Calculated properties

Within rev-vdW-DF2 with HSE06 band edges, Bi on In's site in InAlP2 (P-4m2) (with the pure elements as reservoirs) (remark: not checked against measurements) is found to have a formation energy for EF in the middle of the band gap of 1.87 eV and a ground-state defect charge for EF − EV = Eg/2 of 0.00 e.

A substitutional In impurity at the Ga site (In_Ga) in cubic ordered Ga0.25Al0.75P (P-43m) (an ordered alloy, with the pure elements as reservoirs) was studied in r2SCAN with HSE06 band edges (remark: not checked against measurements), where its formation energy for EF in the middle of the band gap equals 0.39 eV and its ground-state defect charge for EF − EV = Eg/2 equals 0.00 e.

Within r2SCAN+rVV10 with HSE06 band edges, interstitial Ag (Ag_i) in hexagonal CdS (with the pure elements as reservoirs) (remark: a lower state may be missing; not checked against measurements) is found to have a formation energy for EF in the middle of the band gap of 0.76 eV and a ground-state defect charge for EF − EV = Eg/2 of 1 e.

Within r2SCAN with HSE06 band edges, a substitutional Pd impurity at the Zr site (Pd_Zr) in ordered Hf0.5Zr0.5O2 (Cmmm) (with the pure elements as reservoirs) (remark: not checked against measurements) is found to have a formation energy for EF in the middle of the band gap of 10.10 eV and a ground-state defect charge for EF − EV = Eg/2 of -2 e.

Within rev-vdW-DF2 with HSE06 band edges, a substitutional P impurity at the Bi site (P_Bi) in rhombohedral Bi2Se3 (R-3m) (with the pure elements as reservoirs) (remark: not checked against measurements) is found to have a formation energy for EF in the middle of the band gap of 1.09 eV and a ground-state defect charge for EF − EV = Eg/2 of 0.00 e.

Mg on La's site in hexagonal La2O3 (P-3m1) (with the pure elements as reservoirs) was studied in r2SCAN with HSE06 band edges (remark: not checked against measurements), where its formation energy for EF in the middle of the band gap equals 3.32 eV and its ground-state defect charge for EF − EV = Eg/2 equals -1 e.

Within r2SCAN+rVV10 with HSE06 band edges, interstitial Pt in cristobalite-like GeSe2 (I-42d) (with the pure elements as reservoirs) (remark: a lower state may be missing; not checked against measurements) is found to have a formation energy for EF in the middle of the band gap of 0.80 eV and a ground-state defect charge for EF − EV = Eg/2 of 0.00 e.

Within rev-vdW-DF2 with HSE06 band edges, Ca on Zr's site in ZrSiO4 (I41/amd) (with the pure elements as reservoirs) (remark: not checked against measurements) is found to have a formation energy for EF in the middle of the band gap of 3.26 eV and a ground-state defect charge for EF − EV = Eg/2 of -2 e.

Within rev-vdW-DF2 with HSE06 band edges, a substitutional Ru impurity at the Cd site (Ru_Cd) in cubic CdTe (with the pure elements as reservoirs) (remark: not checked against measurements) is found to have a formation energy for EF in the middle of the band gap of 3.06 eV and a ground-state defect charge for EF − EV = Eg/2 of 1 e.

A substitutional Pd impurity at the Pb site (Pd_Pb) in rhombohedral Pb2ZrTiO6 (R3m) (on the 3a site with 9 O neighbours at a mean 2.77 Å, with the pure elements as reservoirs) was studied in DFT-HSE06 (remark: a lower state may be missing; a hybrid suits this metal reservoir poorly; not checked against measurements), where its formation energy for EF in the middle of the band gap equals 1.75 eV, its ground-state defect charge for EF − EV = Eg/2 equals 0.00 e, its formation energy in the +2 charge state with the Fermi level at the valence band maximum equals 0.64 eV, its formation energy in the +1 charge state with the Fermi level at the valence band maximum equals 1.17 eV, its formation energy in the 0 charge state with the Fermi level at the valence band maximum equals 1.75 eV and its formation energy in the -1 charge state with the Fermi level at the valence band maximum equals 4.14 eV.

Interstitial Ru (Ru_i) in 2H-MoTe2 (with the pure elements as reservoirs) was studied in rev-vdW-DF2 with HSE06 band edges (remark: a lower state may be missing; not checked against measurements), where its formation energy for EF in the middle of the band gap equals 2.26 eV and its ground-state defect charge for EF − EV = Eg/2 equals 1 e.

Within rev-vdW-DF2 with HSE06 band edges, B on Sb's site in Al4Sb3As (P-43m) (an ordered alloy, with the pure elements as reservoirs) (remark: not checked against measurements) is found to have a formation energy for EF in the middle of the band gap of 1.90 eV and a ground-state defect charge for EF − EV = Eg/2 of -2 e.